First-principles data

Within harmonic transition-state theory on r2SCAN+rVV10//rev-vdW-DF2, Mo(CH<sub>2</sub>CHCH<sub>2</sub>)* + O* -> Mo(CH<sub>2</sub>CCH<sub>2</sub>)* + OH* on Mo (321) (remark: the same calculation in rev-vdW-DF2 missed its lab check on barriers) is found to have a log10 of the forward rate constant in s⁻¹ at 200 °C, per site at unit coverages of -3.7, a log10 of the forward rate constant in s⁻¹ at 300 °C, per site at unit coverages of -0.8, a log10 of the forward rate constant in s⁻¹ at 400 °C, per site at unit coverages of 1.3 and a log10 of the reverse rate constant in s⁻¹ at 300 °C, per site at unit coverages of 4.2.
Ti(cyclo[CCHCHCHCH]) adsorbed on Al-terminated Al3Ti(110) was studied in optB88-vdW//rev-vdW-DF2 (remark: the same calculation in rev-vdW-DF2 missed its lab check), where its formation energy (reference species: Ti(s), CH<sub>4</sub>(g), H<sub>2</sub>(g)) equals 4.70 eV.
Within ωB97M-V/SMD//B3LYP-D4 with no outer waters, the aqueous conversion of [Co(C6H6O7)(H2O)3] (octahedral, quartet, ligand bound by 1 alcohol OH and 2 carboxyl O, protonated at carboxyl O and coordinated alcohol O) to [Co(C6H6O7)(H2O)5] (octahedral, quartet, ligand bound by 1 carboxyl O, protonated at alcohol O and carboxyl O) (balanced by liquid water; ligand, in any protonation state: citrate) (remark: not checked against measurements) is found to have a change in standard Gibbs free energy at 25 °C of 19.1 kJ/mol.
atomic N adsorbed on a free monolayer of MoS<sub>2</sub> (surface coverage 0.72 /nm²) was studied in HSE06-D3//r2SCAN+rVV10 (remark: not checked against measurements), where its E<sub>ads</sub> (negative for stable adsorption) equals -1.05 eV and its adsorption energy E<sub>ads</sub>, with ½ E(N<sub>2</sub>) as the adsorbate reference equals 3.85 eV.
Al on Ti's site in rutile TiO2 [P42/mnm] (charge 0, spin 1/2, about C1 symmetry, nucleus: O with 2 Ti at 1.92 to 1.94 Å and 1 Al at 1.94 Å, 2.7 Å from the atom with the most spin) was studied in r2SCAN on HSE06 geometries (remark: the sign means little, as η is near 1), where its ¹⁷O nuclear quadrupole coupling e²Qq/h equals 1.53 MHz.
Within r2SCAN on r2SCAN+rVV10 geometries, a surface F atom (bonded to 2 Ge; 0.7 Å below the surface's top heavy atom; one of 6 alike) of fluorinated rutile GeO2(110), with 5.6 terminal F and 5.6 bridging F per nm² is found to have a F Bader charge (ground state) of -0.70 e and a Bader charge of F with the core hole (hole charge included) of -0.01 e.
An Al-on-C substitution in TaC (tantalum carbide) [Fm-3m, no. 225] was studied in r²SCAN, where its Bader charge on Al equals 0.51 e, its local magnetic moment on Al equals 0.0 μ_B, its Ω<sub>rel</sub> equals 11.9 Å3 and its d<sub>min</sub>(Al-Ta) equals 2.43 angstrom.
Ti substituting for Si at the coincidence interface of C54 TiSi2(001) with Si-terminated 3C-SiC(111) (one antisite per 0.59 nm² of interface, 3:7 surface-cell match, rotation angle 10.7°, SiC under 1.6% and 1% in-plane strain, a shortest, c longest) was studied in GGA-PBEsol (remark: the same calculation in r2SCAN missed its lab check; an idealized interface, with no sites tried inside the SiC; includes a transfer of charge that parted faces wouldn't have), where its ΔW<sub>sep</sub> per antisite (Rice–Wang), antisite on the SiC fracture surface, negative if embrittling equals 1.45 eV.
Within r²SCAN, GaN (P63mc) with Si on 1.39% of the Ga sites (6.1×10²⁰ cm⁻³) (periodic array of neutral dopants, at the undoped r2SCAN lattice, no spin-orbit coupling) (remark: not checked against measurements) is found to have a height of the Fermi level above the conduction band bottom of 0.962 eV.
Within r²SCAN, a Si dangling bond with three C neighbors and an added H atom near the 4H-SiC(0001)/Al<sub>2</sub>O<sub>3</sub> interface (0.9 Å deep in 4H-SiC, interface 1, Si-face (0001) 4H-SiC/Al<sub>2</sub>O<sub>3</sub>) (remark: one site in one model; a lower structure may be missing; the same calculation in HSE06 missed its lab check) is found to have a binding energy (positive if bound) relative to interstitial H 4.8 Å into the 4H-SiC (Fermi level at the VBM of 4H-SiC) of 1.48 eV, a binding energy (positive if bound) relative to interstitial H 4.8 Å into the 4H-SiC (Fermi level at mid-gap of 4H-SiC) of 3.91 eV and a binding energy (positive if bound) relative to interstitial H 4.8 Å into the 4H-SiC (Fermi level at the CBM of 4H-SiC) of 2.25 eV.
A Zn-on-Ga substitution in alpha-gallium(III) oxide was studied in r2SCAN with HSE06 band edges (remark: this method missed its lab check), where its most positive stable charge equals 1 e and its lowest value of q among the stable charge states equals -1 e.
Within HSE06 on r2SCAN geometries, the recoil ejection of O from the surface of bare monoclinic HfO2(-111) (kick along the outward normal to the O atom, which has 3 O-Hf bonds to the surface and lies 0.46 Å below the highest atom, 1.31 nm² cell at 0 K) (remark: not checked against measurements) is found to have a frozen-geometry removal energy E<sub>rem</sub> of neutral O of 9.36 eV.
Within r2SCAN-D4//ωB97X-D3(BJ), the gas-phase dissociation ZnEt(OMe) → Zn(OMe) + C2H5 (remark: not checked against measurements) is found to have a D_0 of 2.70 eV.
The reaction C-H* + RuO4 → C-(RuO4·H)* at a full inhibitor layer of pivalic acid (bound by tBuCOOH + OH* → C5H9O2* + H2O; 0.7 per nm²) on methylated amorphous SiO2 (a model of SiOCH), with 2.8 Si-CH3 and 1.4 OH per nm² (1.45 nm² cell, gas at 10 Pa) was studied in transition-state theory on r2SCAN+rVV10 (remark: not checked against measurements; one patch of a glass that a learned potential made; the slab may have a lower form; with estimated vibrations), where its log10(A / s⁻¹) for the reaction from the adsorbed state at 250 °C equals 11.7 and its lg(k/s⁻¹) for the reaction starting from the adsorbed state, 250 °C equals -1.9.
Within r²SCAN, the 3C polytype of SiC (F-43m) with boron substituting for 3.7% of the silicon at a dopant density of 1.8×10²¹ cm⁻³ (without spin-orbit coupling, periodic arrangement of neutral dopant atoms, undoped bulk r2SCAN cell dimensions) (remark: the same calculation in HSE06 missed its lab check) is found to have a free-hole optical mass m<sub>opt</sub> of 0.717 mₑ and an unscreened plasma energy ħω_p of 1.86 eV.
Vacancy-mediated migration of Co in TiSi<sub>2</sub> (titanium disilicide) [Fddd, no. 70] (Ti sublattice, paired with V_Ti, lattice parameters a < b < c, rich limits at the elemental references or the onset of spontaneous vacancy formation, other compounds not considered) was studied in r²SCAN (remark: this method missed its lab check; a structure wasn't relaxed in its final electronic state; an upper bound; diffusion in real samples may be far faster), where its diffusion activation energy at the equilibrium vacancy concentration under Ti-rich conditions equals 7.91 eV and its diffusion activation energy at the equilibrium vacancy concentration under Si-rich conditions equals 6.32 eV.